Crystal & Symmetry & Case & Method & Remark & Isotropic ⁸⁹Y hyperfine coupling a [MHz] & Axial ⁸⁹Y hyperfine coupling b (A∥ = a + 2b) [MHz] \\
\hline
cubic Y$_{2}$O$_{3}$ & Ia$\bar{3}$, no. 206 & H$_\text{i}$–F$_\text{O}$ pair, charge -1, spin 1/2, about C1 symmetry, nucleus: Y with 6 O at 2.24 to 2.38 Å, 3.66 Å from the atom with the most spin & HSE06 & hardly checked against measurements for such a metal; the orbital term is left out, and may be large; the isotropic part lacks core polarization & -23.8 & -3.09 \\